First-principles data

formula  symmetry  theory  L*  a* value  b*  chroma C*
hexagonal CaRhIn  P-62m  r²SCAN  82  1  0.00  1
monoclinic Cu5Sn  C2  r²SCAN  83  10  8  13
LaAu3Al7  R-3c  r²SCAN  81  1  0.00  1
orthorhombic V5W3  Cmmm  r²SCAN  80  0.00  2  2
tetragonal ScAg2Si2  I4/mmm  r²SCAN  77  -1  5  5
tetragonal In2GaBi  P4/mmm  r2SCAN+rVV10  92  0.00  1  1
tetragonal Cu4Zn4Ga  I4/mmm  r²SCAN  87  3  3  4
tetragonal CaNi4Zn8  I4/mmm  r²SCAN  79  1  -1  2